First-principles data

| Crystal | System | Functional | Remark | Apparent activation barrier, referenced to the gas-phase reactant [eV] |
|---|---|---|---|---|
| reaction chd* → cyclo[CH2CHCHCHCHCH]* + H* on Ru(0001) precovered with 4.9 C2H5 per nm² | 1.02 nm² cell, chd: 1,3-cyclohexadiene | rev-vdW-DF2 | this method missed its lab check on clean surfaces' barriers; the layer has a lower arrangement that the search missed; the layer rearranges into a higher form than its reference, and a lower one may exist; the search may have missed a lower arrangement of the layer; any barrier to entering the layer is left out | -0.54 |